Task: estimate the HSE06 hybrid DFT result for VGa (space group Cmcm) (ε_biax = +1.5% in the (001) plane, all other strains zero).
Answer: DOS near E_F (about ±0.2 eV) 0.248 states/eV per atom and mean Fermi velocity ⟨v_F⟩ 4.517 10⁵ m/s

Q: What does GGA-PBEsol give for Ti₂NiGa (space group P4/mmm)?
A: The DOS near E_F (about ±0.2 eV) is 0.965 states/eV per atom, the mean Fermi velocity ⟨v_F⟩ is 2.552 10⁵ m/s, the shear modulus (VRH average) is 61.17 GPa, the polycrystalline Young's modulus (Hill) is 160.9 GPa, the C11 is 192.4 GPa and the C12 is 105.6 GPa.

Task: estimate the vdW-DF-cx result for W₂Ag₂CuAl₃ (space group P4mm).
Answer: DOS near E_F (about ±0.2 eV) 0.558 states/eV per atom

Q: What does vdW-DF2 give for EuMn₂Sb₂ (space group P3m1)?
A: The DOS near E_F (about ±0.2 eV) is 1.089 states/eV per atom, the spin polarization ratio near the Fermi energy is 69.33 % and the largest atomic spin magnetic moment is 6.599 Bohr magnetons.

Q: What does WC give for Zr₂MoCu (space group P4/mmm)?
A: The DOS near E_F (about ±0.2 eV) is 0.910 states/eV per atom and the mean Fermi velocity ⟨v_F⟩ is 3.587 10⁵ m/s.

Q: What does vdW-DF give for h-ZrRuP (remark: doubtful: the average over energy may be far from the value at the Fermi level itself, and can even change the other way)?
A: The DOS near E_F (about ±0.2 eV) is 0.680 states/eV per atom.

Task: estimate the WC result for cubic perovskite SrFeO₃.
Answer: DOS near E_F (about ±0.2 eV) 0.226 states/eV per atom, spin polarization ratio near the Fermi energy -28.57 % and largest atomic spin magnetic moment 2.779 Bohr magnetons
In experiments on SrFeO3 (Pm-3m), the ordered moment is 2.7 μB (perovskite, for Fe, 77 K, helical spin structure).

Task: estimate the vdW-DF-C09 result for Ir2Zn3 (space group R-3m).
Answer: DOS near E_F (about ±0.2 eV) 0.870 states/eV per atom

Task: estimate the DFT-LDA result for Sc₂SiGe (space group Amm2) (strained +3.38% in shear between [010] and [001]).
Answer: DOS near E_F (about ±0.2 eV) 0.537 states/eV per atom and mean Fermi velocity ⟨v_F⟩ 4.172 10⁵ m/s

Task: estimate the SCAN result for InCu (space group P63/mmc).
Answer: DOS near E_F (about ±0.2 eV) 0.420 states/eV per atom and mean Fermi velocity ⟨v_F⟩ 10.60 10⁵ m/s

Task: estimate the GGA-PBEsol result for TaPd₂ (space group Immm) (-2.25% (100) biaxial strain).
Answer: DOS near E_F (about ±0.2 eV) 0.569 states/eV per atom, mean Fermi velocity ⟨v_F⟩ 4.933 10⁵ m/s, strain-induced change in total energy 15.81 meV/atom and mean in-plane stress (negative in compression) -6.949 GPa

Q: What does LAK give for MgHfAg₂ (space group Fm3̄m)?
A: The DOS near E_F (about ±0.2 eV) is 0.461 states/eV per atom and the mean Fermi velocity ⟨v_F⟩ is 5.697 10⁵ m/s.

Q: What does GGA-PBEsol give for Ta3Ru (space group Immm)?
A: The DOS near E_F (about ±0.2 eV) is 0.549 states/eV per atom, the mean Fermi velocity ⟨v_F⟩ is 5.125 10⁵ m/s, the intraband plasma frequency ω_p (isotropic average) is 5.443 eV, the bulk resistivity × MFP, directional mean is 10.56 10⁻¹⁶ Ω m² and the E − E(P4/mmm) is 25.20 meV/atom.

Task: estimate the GGA-PBEsol result for TiO (space group P-6m2).
Answer: DOS near E_F (about ±0.2 eV) 0.035 states/eV per atom

Task: estimate the r2SCAN meta-GGA result for WAg₂Ni (space group P4/mmm).
Answer: DOS near E_F (about ±0.2 eV) 1.099 states/eV per atom and mean Fermi velocity ⟨v_F⟩ 3.041 10⁵ m/s

Task: estimate the MGGAC result for Nb4Co3Ir (space group I4/mmm).
Answer: DOS near E_F (about ±0.2 eV) 0.975 states/eV per atom

Q: What does r2SCAN meta-GGA give for Ag₃Zn (space group I4/mmm)?
A: The DOS near E_F (about ±0.2 eV) is 0.262 states/eV per atom, the mean Fermi velocity ⟨v_F⟩ is 13.95 10⁵ m/s, the intraband plasma frequency ω_p (isotropic average) is 9.163 eV, the basal-plane Drude plasma energy ħω_p is 9.111 eV, the unscreened plasma frequency along c is 9.264 eV and the bulk resistivity × MFP, directional mean is 8.433 10⁻¹⁶ Ω m².

Task: estimate the GGA-PBEsol result for AuGa₂AlAs₄ (space group I4̄2m).
Answer: DOS near E_F (about ±0.2 eV) 0.439 states/eV per atom, C11 69.18 GPa, C12 71.14 GPa, C13 62.77 GPa, C33 105.0 GPa and C44 24.29 GPa

Q: What does HSE06 hybrid DFT give for Ti₂NiPd (space group P4mm)?
A: The DOS near E_F (about ±0.2 eV) is 0.588 states/eV per atom and the mean Fermi velocity ⟨v_F⟩ is 3.225 10⁵ m/s.

Task: estimate the HSE12s result for AuGePSe (space group R3m).
Answer: DOS near E_F (about ±0.2 eV) 0.066 states/eV per atom

Q: What does HSE06 hybrid DFT give for InSn (space group P4/mmm)?
A: The DOS near E_F (about ±0.2 eV) is 0.439 states/eV per atom and the mean Fermi velocity ⟨v_F⟩ is 12.17 10⁵ m/s.

Q: What does r2SCAN meta-GGA give for Co₂NiAl (space group P4/mmm) (uniaxial [110] strain of -1%)?
A: The DOS near E_F (about ±0.2 eV) is 0.648 states/eV per atom, the mean Fermi velocity ⟨v_F⟩ is 2.582 10⁵ m/s, the spin polarization ratio near the Fermi energy is -63.22 %, the largest atomic spin magnetic moment is 1.688 Bohr magnetons, the strain-induced change in total energy is 1.332 meV/atom and the uniaxial stress σ (positive in tension) is -3.818 GPa.

Task: estimate the LDA (VWN) result for Y₂HfAs₃ (space group P3̄m1).
Answer: DOS near E_F (about ±0.2 eV) 0.293 states/eV per atom

Q: What does HSE06 hybrid DFT give for Y₃Ru₂Ni (space group P4/mmm) (-1% (110) biaxial strain) (remark: doubtful)?
A: The DOS near E_F (about ±0.2 eV) is 0.338 states/eV per atom.